DFT results

[DFT-HSE06] CsClF2 (space group Pnnm), (010) surface, 7.6 Å film: CBM depth below vacuum = 2.0 eV
[HISS+SOC] (010)-oriented In2PSb surface (space group Cm), film thickness 6.6 Å: CBM depth below vacuum = 4.4 eV
[DFT (LDA)] (110)-oriented CdHg2Te3 surface (space group F222), film thickness 6.0 Å: CBM depth below vacuum = 4.6 eV
[WC] (110)-oriented Cs2NaScH6 surface (space group Fm-3m), film thickness 12.5 Å: CBM depth below vacuum = 2.4 eV
[DFT-r2SCAN] BaWO4 (space group P21/m), (001) surface, 14.6 Å film: CBM depth below vacuum = 3.5 eV
[DFT (LDA)] Pt3TeS4Se, isolated sheet (remark: doubtful): CBM depth below vacuum = 4.3 eV
[SCAN] PbSn5Te6 (space group C2/m), (010) surface, 20.1 Å film: CBM depth below vacuum = 4.3 eV
[DFT-HSE06] (10-10)-oriented Sr2CaO3 surface (space group P-3m1), film thickness 12.3 Å: CBM depth below vacuum = 1.8 eV
[DFT-r2SCAN] (100)-oriented Na4GaI5 surface (space group C2/m), film thickness 13.1 Å: CBM depth below vacuum = 1.8 eV
[DFT-PBEsol] Ga2S3 (gallium(III) sulfide) (space group Cm), (010) face, film thickness 7.3 Å (remark: doubtful: the cells may differ in a second way, such as a distortion that only some of them made, so their differences needn't come from the stated change): CBM depth below vacuum = 3.9 eV
[r2SCAN+D3(BJ)] RhTeBr (space group P21/m), isolated sheet, 2-layer-thick film: CBM depth below vacuum = 5.6 eV
[DFT-PBEsol] ZnPS3, neutral v_P defect in a sheet, supercell size: 30 atoms (remark: doubtful): CBM depth below vacuum = 4.8 eV
[DFT-r2SCAN] (111)-oriented vacancy-ordered double perovskite rubidium hexachlorozirconate surface, film thickness 5.8 Å: CBM depth below vacuum = 3.1 eV
[DFT-r2SCAN] (100)-oriented Rb5Cl4I surface (space group C2/m), film thickness 6.8 Å: CBM depth below vacuum = 1.3 eV
[DFT-PBEsol] In2Si2Te5S, isolated sheet (remark: doubtful): CBM depth below vacuum = 4.5 eV
[SCAN+rVV10] BaO, (10-10) film, about 8 Å thick, with Pb for the outermost Ba: CBM depth below vacuum = 3.1 eV
[HLE17] (11-20)-oriented LuAgTe2 surface (space group P-3m1), film thickness 10.6 Å (remark: doubtful: the run may have ended in a false, metastable or unconverged electronic or spin state): CBM depth below vacuum = 4.6 eV
[N12-SX] K2NiO2, film, in (110) orientation,, thickness ≈ 11 Å, Co substituted for the outermost Ni: CBM depth below vacuum = 1.5 eV
[r2SCAN+rVV10] BaAgBiTe3 (space group P21/m), (010) surface, 4.5 Å film: CBM depth below vacuum = 3.4 eV
[DFT-PBEsol] (100)-oriented Sr2In2O5 surface (space group C2/m), film thickness 14.4 Å: CBM depth below vacuum = 2.7 eV
[rev-vdW-DF2] ScTaS4 (space group P2/m), sheet, 3 layers: CBM depth below vacuum = 6.2 eV
[DFT-r2SCAN] CuAsO2, sheet: CBM depth below vacuum = 2.3 eV
[WC] (010)-oriented BiAs3Se6 surface (space group P21/m), film thickness 5.7 Å: CBM depth below vacuum = 4.5 eV
[r2SCAN+rVV10] MnPt2Se6, isolated sheet: CBM depth below vacuum = 4.9 eV
[DFT-HSE06] (11-20)-oriented NaBeP surface (space group P63/mmc), film thickness 7.3 Å: CBM depth below vacuum = 2.6 eV
[DFT-r2SCAN] (010)-oriented CaLa2HfO6 surface (space group P21/c), film thickness 6.0 Å: CBM depth below vacuum = 1.8 eV
[rVV10] Ge3AsP2 (space group C2/m), isolated sheet, 2-layer-thick film: CBM depth below vacuum = 4.3 eV
[DFT-r2SCAN] InCl3, sheet: CBM depth below vacuum = 4.0 eV
[BLYP] (110)-oriented SrPbSe2 surface (space group P4/mmm), film thickness 9.2 Å: CBM depth below vacuum = 2.8 eV
[DFT-PBEsol] (110)-oriented Ba2MgSO6 surface (space group Fm-3m), film thickness 11.0 Å: CBM depth below vacuum = 3.8 eV
[DFT (LDA)] (10-10)-oriented MgAgCl3 surface (space group P-31m), film thickness 11.4 Å: CBM depth below vacuum = 4.4 eV
[DFT-r2SCAN] (100)-oriented Pb4SnSSe4 surface (space group I4/m), film thickness 19.1 Å: CBM depth below vacuum = 3.6 eV